Q: What does DFT-PBEsol give for TeTi3 (space group Cmcm, no. 63)?
A: The cell volume per atom is 17.9 Å3/atom.

Q: What does DFT-HSE06 give for AlBGa2Sb4 (space group P-42m, no. 111)?
A: The cell volume per atom is 26.0 Å3/atom.

Task: estimate the HSEsol result for CdK2Se4Si (space group I-42m, no. 121).
Answer: cell volume per atom 31.3 Å3/atom

Task: estimate the BEEF-vdW result for SrCu2In2 (space group I4/mmm).
Answer: cell volume per atom 23.6 Å3/atom

Task: estimate the PET-OMAD-S (machine-learned potential) result for CaWSeO3 (space group P1).
Answer: cell volume per atom 16.9 Å3/atom

Q: What does PET-MAD-S 1.6 (machine-learned potential) give for LaPdSn2Si (space group I4mm)?
A: The cell volume per atom is 22.8 Å3/atom.

Task: estimate the rVV10 result for Ag2AlBa2 (space group Immm, no. 71).
Answer: cell volume per atom 30.7 Å3/atom

Q: What does HSEsol give for Hg2Mg2Se3Te (space group P3m1, no. 156) (+1% biaxial strain in the (0001) plane)?
A: The cell volume per atom is 29.1 Å3/atom.

Q: What does DFT-r2SCAN give for Ag3Ni2Zr (space group P6/mmm, no. 191)?
A: The cell volume per atom is 16.5 Å3/atom.

Task: estimate the PET-MAD-S 1.6 (machine-learned potential) result for NiO6SeSr (space group P312, no. 149) (at 2 GPa).
Answer: cell volume per atom 12.1 Å3/atom

Q: What does DFT (LDA) give for CILaN2 (space group P21/m, no. 11)?
A: The cell volume per atom is 17.7 Å3/atom.

Q: What does PET-MAD-S 1.6 (machine-learned potential) give for ordered Hf0.5Zr0.5O2 (space group P-4m2, no. 115)?
A: The cell volume per atom is 11.2 Å3/atom.

Q: What does SevenNet-0 (machine-learned potential) give for C2CoMg2Ni5 (space group I4/mmm, no. 139)?
A: The cell volume per atom is 11.1 Å3/atom.

Q: What does rVV10 give for ordered Sr0.5Ca0.5Cl2 (space group P4/mmm, no. 123)?
A: The cell volume per atom is 26.7 Å3/atom.

Q: What does r²SCAN+rVV10 give for CN4Si2 (space group Aea2, no. 41) (+1.2% uniaxial strain along [100])?
A: The cell volume per atom is 13.2 Å3/atom.

Q: What does DFT-r2SCAN give for Ca2In4O3S5 (space group Cm, no. 8)?
A: The cell volume per atom is 19.4 Å3/atom.